Calculated properties

Si(111):H (1 H on each outermost Si), recoil ejection of Si from the surface, kick along the outward normal to the Si atom, which has 4 Si-Si bonds to the surface and lies 2.26 Å below the highest atom, 1.15 nm² cell at 0 K, one trajectory after a recoil of 13.28 eV | r²SCAN molecular dynamics | F_restoring on Si at t = 49.03 fs 3.29 eV/Å | F_restoring on Si at t = 60.52 fs 1.80 eV/Å | F_restoring on Si at t = 75.92 fs 1.04 eV/Å | F_restoring on Si at t = 93.03 fs 0.81 eV/Å | F_restoring on Si at t = 115.03 fs 0.32 eV/Å
structurally rearranged amorphous Si₃N₄ surface bearing NH₂ and NH groups, recoil ejection of Si from the surface, T = 0 K, cell area A = 1.16 nm², E_recoil = 19.35 eV, outward and ⊥ surface, Si bound to 4 substrate N atoms, height −3.29 Å relative to the topmost atom, single trajectory | r²SCAN molecular dynamics (remark: a learned potential made the glass) | F_restoring on Si at t = 46.57 fs 2.82 eV/Å | F_restoring on Si at t = 58.57 fs 1.57 eV/Å | F_restoring on Si at t = 73.53 fs 0.53 eV/Å | F_restoring on Si at t = 89.9 fs 0.25 eV/Å
Si₀.₅Ge₀.₅(100)-p(2×2) (clean, buckled dimers), recoil ejection of Si from the surface, kick 50° from the outward normal at a random open azimuth to the Si atom, which has 3 Si-Ge bonds to the surface and lies 0.88 Å below the highest atom, 1.22 nm² cell at 0 K, one trajectory after a recoil of 7.029 eV | r²SCAN molecular dynamics | F_restoring on Si at t = 115.31 fs 0.30 eV/Å | F_restoring on Si at t = 148.07 fs 0.22 eV/Å